At the r2SCAN molecular dynamics level, the recoil ejection of Hf from the surface of hydroxylated monoclinic HfO2(001), with 7.6 bridging OH per nm² (kick along the outward normal to the Hf atom, which has 6 Hf-O bonds to the surface and lies 1.70 Å below the highest atom, 1.06 nm² cell at 0 K, one trajectory after a recoil of 12.63 eV) (remark: may be off, as the trajectory didn't conserve energy well) shows an off-normal angle of the HfO(OH)2 trajectory as it gets clear of the surface of 17 °, an in-plane centre-of-mass kinetic energy of the HfO(OH)2 group as it comes free of 0.05 eV, a rovibrational kinetic energy of HfO(OH)2 as it clears the surface of 0.49 eV, an E_kin of the slab at the instant the ejected HfO(OH)2 clears the surface of 2.06 eV and a max atomic displacement (slab atoms, at the time of HfO(OH)2 escape) of 2.43 Å. At the ωB97M-V/SMD//B3LYP-D4 level, the fourth intermediate in the aqueous oxidation of the Ge-Si bond of GeH(OH)2-SiH3 (a cluster model of SiGe) by H2O2 with HF (3 further explicit waters, etchant at 1 mol/L, its parts already together, multistep oxidation; at this point: with the bond broken and nothing in its place) shows a partial charge on the central Ge from IAO population analysis of 0.52 e and an IAO charge on the leaving Si of 1.03 e. According to r2SCAN ΔSCF on r2SCAN+rVV10 geometries, a C atom (bonded to 3 H and C; one of 4 alike) of intact adsorbed Si(OEt)4 on a-Al2O3 functionalized with OH at 7.2 groups/nm² (surface coverage 0.45 nm⁻²) (remark: not checked against measurements; one small patch, and a learned potential made the glass; the surface is metastable, as it has a lower form) has a ΔBE(C 1s) relative to the C bonded to 3 H and C in gaseous tetraethyl orthosilicate of 0.08 eV, an initial-state part of the C 1s shift (relative to C bonded to 3 H and C in gaseous Si(OEt)4) of 0.77 eV and a final-state (screening) part of the C 1s shift (relative to C bonded to 3 H and C in gaseous Si(OEt)4) of -0.69 eV. According to PBEsol ΔSCF on r2SCAN+rVV10 geometries, a Si atom (bonded to 2 H and N, and to 2 O of the surface) of intact adsorbed SiH3(NiPr2) on hydroxylated m-ZrO2(-111) slab with 4.5 bridge-bonded OH per nm² of surface (surface coverage 0.75 nm⁻²) (remark: not checked against measurements; a bond of the surface opens) has a shift in Si 2p3/2 binding energy from that of Si bonded to 3 H and N in SiH3(NiPr2) vapor of -1.01 eV. According to r2SCAN, a Ga atom (bonded to 4 O; 3.30 Å from the defect) at interstitial H (charge -1; as a hydroxyl; nearest metals Ga at 2.4 Å, Zn at 2.4 Å, Ga at 2.5 Å, Ga at 2.5 Å and In at 2.8 Å) in amorphous InGaZnO_x (In/Ga/Zn molar ratio 1/4/1) (remark: such values missed their lab check; a learned potential made the glass; metals trap two of the electrons, and in HSE06 such forms are almost never as stable as charge +1) has a ⁷¹Ga quadrupolar coupling constant C_Q of -12.5 MHz and a quadrupolar asymmetry parameter η_Q of 0.21. According to PBEsol, the band of the Ge-H stretch of GeH bonded to three Ge (the lower in wavenumber of 2 such; 2 modes per cell) at the reacting site after the step Ge-H* + SiMe3(NMe2) → Ge-SiMe3* + HNMe2 on H-terminated Ge(111) (one H per surface Ge atom) (simulation cell of 1.2 nm²) (remark: the product may have lower forms) has a harmonic band position averaged over modes with intensities as weights of 1962 cm^-1. At the r2SCAN + T-matrix and Boltzmann transport level, a manganese substitutional on indium in bixbyite In2O3 (indium site with C2 site symmetry, charge +1, 3 unpaired electrons, no scattering by free carriers, 1e20 defects per cm³) (remark: this method missed its lab check on dopants that give free carriers; the defect's scattering is probably a little low; leaves out scattering by the defect's spin or reorientation) shows a 300 K lattice thermal conductivity with phonon MFPs boundary-limited to 20 nm of 3.54 W/m·K, a 300 K lattice thermal conductivity with phonon MFPs boundary-limited to 100 nm of 5.87 W/m·K and a 300 K lattice thermal conductivity with phonon MFPs boundary-limited to 1000 nm of 9.92 W/m·K. At the PBEsol level, the band of the antisymmetric Ir-N stretch of NH2 bonded to two Ir (2 modes per cell) at the reacting site after the step N2H4 → NH2* + NH2* (N2H4 dissociates at its N-N bond) on adsorbate-free Ir(111) (simulation cell of 1.0 nm²) (remark: the product may have lower forms) shows an average length of the bonds undergoing the stretching vibration of 2.081 Å. At the RPBE//rev-vdW-DF2 level, SiH2I2 adsorbed on Si-terminated Mo3Si(110) precovered with 3.0 CO per nm² (1.35 nm² cell) (remark: the same calculation in rev-vdW-DF2 missed its lab check on clean surfaces; it may split as it lands) shows a binding energy to the surface (negative if bound) of -0.79 eV. According to r2SCAN, a bismuth substitutional on aluminum in cubic ordered Ga0.75Al0.25P (P-43m) (ordered alloy) has a Bader charge on Bi for defect charge state q = +2 of 0.80 e, a Bader charge on Bi for defect charge state q = +1 of 0.82 e and a Bader charge on Bi for defect charge state q = 0 of 0.84 e. At the r2SCAN level, an In atom (bonded to 6 O; 2.74 Å from the defect) at an O vacancy holding one H (charge +1; as H on metal; the missing O was bonded to 4 In; nearest metals In at 2.0 Å, In at 2.4 Å, In at 2.5 Å, In at 2.7 Å and Zn at 3.1 Å) in amorphous In-Zn-O with In:Zn = 5:1 (remark: not checked against measurements; a learned potential made the glass; without the cell's charged background, about 0.2 eV higher per unit of positive charge; with the core hole its sign may differ) shows an initial-state In 1s core-level binding energy shift relative to the In average in the defect-free film of 0.58 eV and an initial-state chemical shift of the In 1s XPS binding energy from the same atom's defect-free value of 0.42 eV. At the rev-vdW-DF2 level, subsurface O interstitial in Pd(111) (O coverage 15.1 atoms/nm² (9 per cell), most weakly bound atom at its most stable site 2.15–4.3 Å below the surface, the rest staying adsorbed) (remark: metastable, as a structure with a displaced host atom lies over 1 eV lower) shows a largest shift in a host atom's position caused by all oxygen atoms in the cell of 0.47 Å and an energy cost of the host-lattice distortion caused by all O atoms in the cell together of 1.32 eV. According to HSE06 on r2SCAN+rVV10 geometries, (Sc, V) co-doped monoclinic ZrO2 (P21/c) with 9.38% Sc and 9.38% V on the cation sites (zero external stress, random alloy modelled by one Zr26Sc3V3O64 SQS) (remark: not checked against measurements) has a ΔE vs. Pca2_1 of -48.4 meV per formula unit. According to DD-r2SCAN, a cobalt substitutional on magnesium in B1 MgO (total magnetization (μB): 2 for q = +1, 3 for q = 0, metastable minimum for q = +1) (remark: a lower electronic state was found; the carrier changes its orbital on the way; such barriers missed their lab check, and real ones can be far lower) has a hole capture barrier from Marcus theory (initial charge state 0) of 0.03 eV. At the r2SCAN+rVV10 level, a slab model of the orthorhombic Pbcn Hf0.5Zr0.5O2 (101) surface (free-standing, 8 cation layers) (indexing cell: 4.9 × 5.7 × 5.2 Å, cation order: alternating Hf/Zr planes, H2O coverage: 2 per 41 Å² cell on each face) (remark: this method missed its lab check; it may have no barrier to the lower form; only metastable) shows a surface energy σ (mean of both faces, relative to the crystal and free H2O at 0 K) of 0.38 J m⁻². At the DD-r2SCAN level, a nitrogen substitutional on oxygen in A-La2O3 (total magnetization (μB): 0 for q = +7, 1 for q = +6, metastable minimum for q = +7) (remark: it has rearranged away from the named sites; a lower electronic state was found; one charge is never the lowest (negative U); an unsure charge correction; the host also self-traps holes; such barriers missed their lab check, and real ones can be far lower) shows an E_b,p (classical, CC diagram, q = +6 before capture) of 0.26 eV and a hole capture barrier from Marcus theory (initial charge state +6) of 0.22 eV.